DFT results

Within PET-OMAD-S+D3(BJ) (machine-learned potential), a sheet of NbWReS6 (+1.2% biaxial strain in its plane) is found to have an energy difference ΔE with respect to the unstrained lattice of 3.974 meV atom⁻¹ and a mean normal membrane stress (tension positive) of 1.815 N/m. Within PET-OMat-S (machine-learned potential), Mn4SiGe3 in R3 (+3% biaxial strain in the (11-20) plane, other dimensions held) is found to have an energy difference ΔE with respect to the unstrained lattice of 21.44 meV atom⁻¹ and a mean in-plane stress σ∥ (positive = tensile) of 8.046 GPa. Fe5Co4Pd in P4/m, tetragonal (-2.4% strain along the [110] axis, no transverse cell relaxation) was studied in PET-OMat-S (machine-learned potential), where its energy difference ΔE with respect to the unstrained lattice equals 5.215 meV atom⁻¹ and its σ_uniaxial (tensile > 0) equals -5.879 GPa. w-BN in P63mc (-3% uniaxial strain along [11-20]) was studied in PBEsol, where its energy difference ΔE with respect to the unstrained lattice equals 16.41 meV atom⁻¹ and its σ_uniaxial (tensile > 0) equals -30.26 GPa.